Simulation summary

When orthorhombic ordered Cd0.25Zn0.75O (Amm2) is calculated with PW91, the electron band mass is 0.11 mₑ.

We ran r²SCAN on BaHI (P4/nmm) (+3.38% shear strain between [100] and [001]) and found that its electron band mass is 0.46 mₑ.

We ran PBE on orthorhombic ordered BaZr0.5Ti0.5O3 (Amm2) (uniaxial strain ε = +1% along [100]) and found that its electron band mass is 0.75 mₑ.

We ran LDA on Cs3Na2Cl5 (P4/mmm) and found that its electron band mass is 0.40 mₑ.

When tetragonal ordered Ba0.5Ca0.5SnO3 (P4/mmm) is calculated with PBEsol+D3(BJ), the electron band mass is 0.19 mₑ.

When Cu2ScAlO4 (C2/m) (+1% uniaxial strain along [010], other dimensions held) is calculated with PBE, the electron band mass is 0.63 mₑ.

We ran r²SCAN+D4 on wurtzite AlAs (P63mc) (remark: doubtful) and found that its electron band mass is 0.31 mₑ. Measurements on AlAs (F-43m) find an electron mass of 0.71 m_e (density-of-states, X minimum).

When SiWO5 (I4mm) is calculated with r²SCAN (remark: doubtful), the electron band mass is 1.11 mₑ.

We ran vdW-DF-cx on KCaCO3F (P-6m2) (-2% biaxial strain in the (0001) plane) and found that its electron band mass is 0.61 mₑ.

We ran LDA on orthorhombic CaAl2HfO6 (Imm2) ([100] axis strained by +2.4%, remaining dimensions unchanged) and found that its electron band mass is 1.09 mₑ.

When orthorhombic SiSe2 (Ibam) (uniaxial strain ε = -1.2% along [001]) is calculated with PBE+D3, the electron band mass is 0.72 mₑ.

We ran PBEsol on cubic CdSeO4 (F-43m) (pressurized to 1.5 GPa) and found that its electron band mass is 0.35 mₑ.